Simulation summary

Compound	Space group	Case	Method	Remark	Result
CdMgSe<sub>2</sub>	I-42d	-	HSE	-	hole mass (harmonic mean over directions) 0.415 m_e; shear modulus (Hill average) 16.91 GPa; Young's modulus (Hill average) 45.52 GPa; elastic constant C11 62.19 GPa; elastic constant C12 42.78 GPa; elastic constant C13 42.88 GPa
Ge<sub>2</sub>LaPdZn	I-4m2	(100)-oriented surface, 8.4-Å-thick slab	r²SCAN	-	mean distance to the nearest neighbour 2.627 Å; distance between the film's outermost nuclei 6.880 Å; shortest distance between two atoms 2.451 Å
Co<sub>6</sub>GaGeNb<sub>4</sub>	P-6m2	-	GGA-PBEsol	-	formation energy -0.35 eV per atom
CsMo<sub>2</sub>O<sub>8</sub>V	-	(10-10)-oriented film, approximately 15 Å thick, with W on the outermost Mo sites	HISS	-	largest spin moment on one atom 1.570 μB
SnZnSSe	R3m	sheet, 1 layer	rev-vdW-DF2	-	formation energy -0.46 eV per atom
AgCNO	P2<sub>1</sub>/m	C-site Bi (Bi<sub>C</sub>), 1 out of 8	r2SCAN+rVV10	-	lattice constant a 3.615 Å; lattice constant b 5.991 Å; lattice constant c 5.566 Å; mean distance from the doped site to its 2 nearest neighbours 2.048 Å; change in volume per atom 7.555 %
CuCd2GaTe4	I-42m	-	r²SCAN	-	formation energy -0.43 eV per atom
AuBr<sub>2</sub>ClK<sub>3</sub>Rb	Pm	-	r²SCAN	-	density 3.392 g/cm³; mean distance to the nearest neighbour 3.262 Å; lattice constant a 8.118 Å; lattice constant b 4.666 Å; lattice constant c 8.151 Å; β of the conventional cell 109.4 °
AgPb2ClBr4	C2/m	Bi substituting for Pb, 1 in 6	r²SCAN	-	substitution energy 1.87 eV
Ag<sub>4</sub>Au<sub>3</sub>Mg<sub>2</sub>	C2/m	(001)-oriented surface, 8.1-Å-thick slab	r²SCAN	-	surface energy 1.13 J/m²
Pt<sub>5</sub>SbSn	P4/mmm	Sb-site Pb (Pb<sub>Sb</sub>), 1 out of 4	TPSS	-	density of states within about 0.4 eV of the Fermi level 0.357 states/eV per atom
Ta3W4Mo2	P-3m1	(10-10) surface, 7.8 Å film	GGA-PBEsol	-	work function 4.16 eV
AsBaLa	Fmmm	-	HSE	-	density of states within about 0.4 eV of the Fermi level 0.717 states/eV per atom
Sr2Pt3Al4Ge	P-4m2	Ga substituting for Ge, 1 in 4	HSE	-	density of states within about 0.4 eV of the Fermi level 0.400 states/eV per atom
HgI<sub>2</sub>Pb<sub>2</sub>S<sub>2</sub>	C2/m	(010)-oriented surface, 6.6-Å-thick slab	HISS	doubtful: it includes the strain energy of another functional's geometry	surface energy 0.26 J/m²
tetragonal yttrium niobate	-	(001)-oriented surface, 8.2-Å-thick slab	DFT-LDA	-	ionization energy 7.57 eV